First-principles data

Calculations on fcc Cu symmetric tilt Σ5 (310)/[001] GB with Ni solute (one impurity atom per 0.81 nm²) with PBEsol (remark: the same calculation in r2SCAN missed its lab check) yield a ΔE_seg for the most stable segregation site, bulk Cu substitutional reference (negative = attractive) of 0.00 eV.